With rev-vdW-DF2, we obtain for the (0001) surface of beta-Si3N4 [P63/m] (7.3 Å film) an electron affinity of 4.0 eV. In the lab, Si3N4 (amorphous) shows an electron affinity of 2.1 eV. Calculations on a free-standing 2D crystal of Hf2N2ClBr [R3m, rhombohedral] (1L) with r²SCAN+rVV10 (remark: doubtful) yield an ionization potential of 6.6 eV. Calculations on the (111) surface of Li2O [Fm-3m] (8.0 Å film) with rigid-ion Morse (force field) yield a surface energy of 0.7 J/m2. With DFT-r2SCAN, we obtain for neutral lanthanum on the cadmium site in CaLaCd2 [Fm-3m, cubic] (32-atom supercell) a density of states within about 0.4 eV of the Fermi level of 0.754 states/eV per atom.